Simulation summary

Compound & Symmetry & Case & measured & Method & Remark & Result \\
\hline
TiCoNi6 & P4/mmm & - & - & PBEsol & - & a-axis lattice constant 4.968 Å; c lattice constant 3.514 Å; crystallographic density Dx 8.787 g cm⁻³; mean nearest-neighbour distance 2.454 Å; average nearest-neighbor distance around Ti (CN = 12) 2.502 Å \\
tetragonal InNbHf(110) surface & I4mm & d_slab = 22.6 Å & - & PBEsol & - & theoretical band gap Eg 0.00 eV \\
ZnHg3S4 & P63mc & - & - & Stillinger-Weber (force field) & - & bulk modulus B0 68 GPa \\
ZrNbMo & Imma & neutral Mo-on-Zr antisite, 36-atom cell, from the pure elements & - & vdW-DF2 & doubtful: it includes the strain energy of another functional's geometry & formation energy E_f 0.60 eV \\
monoclinic InCuMg4 & C2/c & - & - & HSE06 & - & theoretical band gap Eg 0.00 eV \\
orthorhombic Li3ClI2 & Imm2 & Ar_{i}^0 center, 30 atoms per supercell & - & HSE06 & - & theoretical largest spacing between adjacent energy levels near the Fermi level 5.267 eV; theoretical occupied-unoccupied gap 5.267 eV \\
monoclinic Y2O3 & C2/m & Ba_{Y} center (site 2 of 3), on 1 of 12 sublattice sites & undoped Y2O3 (cubic, Ia-3): band gap 5.6 eV & HSE06 & - & theoretical largest spacing between adjacent energy levels near the Fermi level 3.410 eV; theoretical occupied-unoccupied gap 2.013 eV; net μ_spin per cell 1 Bohr magnetons; largest on-site spin moment 0.518 Bohr magnetons \\
Ga4B3As7 & Cm & Zn substituting for Ga (site 3 of 4), 1 in 12 & - & r²SCAN+rVV10 & doubtful & net μ_spin per cell 0.250 Bohr magnetons; largest on-site spin moment 0.027 Bohr magnetons \\
tetragonal Ni2TaZrGe4 & P4mm & - & - & HISS & doubtful: a missing or small moment may come from starting with too little spin, or none & density of states within about 0.4 eV of the Fermi energy 0.466 states/eV per atom \\
orthorhombic KCO2H(010) surface & Cmcm & d_slab = 10.2 Å & - & HSE06 & - & γ_surf 0.25 J m-2 \\
monoclinic AlGaCaS4 & C2/c & Co_{Ga} center, on 1 of 6 sublattice sites & - & HSE06 & doubtful & theoretical largest spacing between adjacent energy levels near the Fermi level 1.693 eV \\
trigonal Al3GaAs3Sb(11-20) surface & P3m1 & d_slab = 6.1 Å & - & HSE06 & - & E_vac − E_CBM 4.33 eV \\